First-principles data

## HfPt2S6 in C2/m
hybrid DFT (HSE06) results
remark: doubtful: it includes the strain energy of another functional's geometry
ΔE_f: -0.8 eV per atom

## Cs3KPb4O6 in R3
DFT (PBEsol) results
ΔE_f: -1.3 eV per atom

## ZrSi in F-43m
WC results
ΔE_f: 0.5 eV per atom
experimental value: ZrSi (phase not stated): formation enthalpy = -35.5 kcal/mol, or -0.77 eV/atom (298 K)

## CaPdAl in P4/nmm
DFT-LDA results
ΔE_f: -0.7 eV per atom

## SrCu2SiS4 in I-42m
PET-MAD-S 1.6 (machine-learned potential) results
ΔE_f: -1.1 eV per atom

## CaSeS in Cmcm
vdW-DF3-opt1 results
ΔE_f: -1.3 eV per atom

## CsTlGeCl5Br in Imm2
hybrid DFT (HSE06) results
ΔE_f: -1.2 eV per atom

## Sc7GaN8 in I4/mmm
DFT (r2SCAN) results
ΔE_f: -1.9 eV per atom

## Sr2Lu2Cu2Se3S3 in Cm
DFT (PBEsol) results
ΔE_f: -1.6 eV per atom

## Ta2WMoN4 in P3m1
SCAN results
remark: doubtful: it includes the strain energy of another functional's geometry
ΔE_f: -0.7 eV per atom

## Sc2CuO4 in P4/ncc
SevenNet-0 (machine-learned potential) results
remark: not the ground state
ΔE_f: -2.7 eV per atom

## TaRuAl in P-62m
hybrid DFT (HSE06) results
remark: doubtful: it includes the strain energy of another functional's geometry
ΔE_f: -0.6 eV per atom

## CaS2 in Immm
DFT (PBEsol) results
ΔE_f: -1.3 eV per atom

## Al2B2P3Sb in R3m
PET-OMAD-S (machine-learned potential) results
ΔE_f: -0.2 eV per atom

## KAgTe in P63/mmc
DFT (PBEsol) results
ΔE_f: -0.6 eV per atom

## CsKSbF6 in P3m1
DFT (PBEsol) results
ΔE_f: -2.5 eV per atom

## HfTi2O in Cmmm
BEEF-vdW results
ΔE_f: -1.4 eV per atom

## Ca2LaC2 in R-3m
SevenNet-0 (machine-learned potential) results
remark: doubtful: it includes the strain energy of another functional's geometry
ΔE_f: 0.3 eV per atom

## BaFe2C2 in I4/mmm
PET-OMat-S (machine-learned potential) results
ΔE_f: -0.1 eV per atom

## CeSnO4 in P4/mmm, superlattice period 1 + 1
LAK results
ΔE_f: -2.7 eV per atom

## CaPd3Ge in P4mm
PET-OMat-S (machine-learned potential) results
ΔE_f: -0.7 eV per atom

## TaWZr2C4 in Pmm2
PET-OMat-S (machine-learned potential) results
ΔE_f: -0.1 eV per atom

## ZrNiCuAl in P-3m1
r2SCAN-L results
ΔE_f: -0.5 eV per atom

## HfZrInN in P-3m1
DFT (PBEsol) results
ΔE_f: -1.2 eV per atom